According to HSE06, as a correction to r2SCAN, the (100) surface of spinel ZnGa2O4 (space group Fd-3m) has an E_vac − E_VBM (HSE06) of 7.54 eV and an electron affinity (EA) from the HSE06 hybrid functional of 3.14 eV.
At the HSE06, as a correction to r2SCAN+rVV10 level, the ordered MgSn₀.₅Ge₀.₅P₂(1 1 0) surface (space group I4̄) shows an E_vac − E_VBM (HSE06) of 5.83 eV and an electron affinity (EA) from the HSE06 hybrid functional of 3.58 eV.
At the HSE06, as a correction to r2SCAN+rVV10 level, the (100) surface of HfSiO4 (space group I41/amd) shows an E_vac − E_VBM (HSE06) of 9.12 eV and an EA (HSE06, most stable surface) of 1.84 eV.
At the HSE06, as a correction to r2SCAN+rVV10 level, the CsPO₃(0 0 1) surface (space group P2₁/c) (remark: about 0.5 eV less on a face of like energy) shows an E_vac − E_VBM (HSE06) of 7.10 eV and an EA (HSE06, most stable surface) of -0.20 eV.
According to HSE06, as a correction to r2SCAN+U+rVV10, the CrSmTeO₆(101̄2) surface (space group P3̄1c) (remark: 4f levels left out) has an E_vac − E_VBM (HSE06) of 7.55 eV and an EA (HSE06, most stable surface) of 3.06 eV.
According to HSE06, as a correction to r2SCAN+U+rVV10, the Ni₉ZnO₁₀(2 2̄ 1) surface (space group P1̄) has an E_vac − E_VBM (HSE06) of 5.63 eV and an EA (HSE06, most stable surface) of 1.46 eV.
According to HSE06, as a correction to r2SCAN+rVV10, the (110) surface of PbBrF (space group P4/nmm) (remark: about 0.7 eV less on a face of like energy) has an E_vac − E_VBM (HSE06) of 6.96 eV and an electron affinity (EA) from the HSE06 hybrid functional of 3.42 eV.
According to HSE06, as a correction to r2SCAN, the (111) surface of ZrSnO4 (space group P2/c) (against: InP) (remark: about 0.4 eV less on a face of like energy) has an E_vac − E_VBM (HSE06) of 8.47 eV and an electron affinity (EA) from the HSE06 hybrid functional of 3.23 eV.
According to HSE06, as a correction to r2SCAN+rVV10, the In₃SbTe₃(0 1 0) surface (space group Cm) has an E_vac − E_VBM (HSE06) of 5.13 eV and an EA (HSE06, most stable surface) of 4.37 eV.
According to HSE06, as a correction to r2SCAN+rVV10, the CdPrCsTe₃(0 1 0) surface (space group Cmcm) (remark: 4f levels left out) has an E_vac − E_VBM (HSE06) of 3.29 eV and an EA (HSE06, most stable surface) of 1.31 eV.
According to HSE06, as a correction to r2SCAN+rVV10, the CdSiAsP(1 1 0) surface (space group I2₁2₁2₁) has an E_vac − E_VBM (HSE06) of 5.55 eV and an electron affinity (EA) from the HSE06 hybrid functional of 3.72 eV.
According to HSE06, as a correction to r2SCAN+rVV10, the CdEr₂S₄ spinel(1 0 0) surface (remark: 4f levels left out) has an E_vac − E_VBM (HSE06) of 6.31 eV and an EA (HSE06, most stable surface) of 4.22 eV.
At the HSE06, as a correction to r2SCAN+rVV10 level, the Ni₄Li₃SbO₈(1 0 1̄) surface (space group C2/m) (remark: a learned potential puts a cut that couldn't be used 0.60 J/m² lower) shows an E_vac − E_VBM (HSE06) of 5.82 eV and an electron affinity (EA) from the HSE06 hybrid functional of 2.54 eV.
At the HSE06, as a correction to r2SCAN+rVV10 level, the (100) surface of CsBiF6 (space group Fm-3m) shows an E_vac − E_VBM (HSE06) of 11.12 eV and an EA (HSE06, most stable surface) of 5.45 eV.
According to HSE06, as a correction to r2SCAN+rVV10, the (100) surface of orthorhombic LaInO3 (space group Pnma) (remark: about 0.4 eV less on a face of like energy) has an E_vac − E_VBM (HSE06) of 6.71 eV and an electron affinity (EA) from the HSE06 hybrid functional of 2.33 eV.
According to HSE06, as a correction to r2SCAN+rVV10, the (0001) surface of WSe2 (space group P63/mmc) has an E_vac − E_VBM (HSE06) of 4.97 eV and an EA (HSE06, most stable surface) of 3.75 eV. When the (0001) surface of WSe2 (P63/mmc) is measured, the ionisation energy is 5.3 eV ((0001) face, photoemission). When WSe2 (P63/mmc) is measured, the electron affinity is 4 eV (n-type).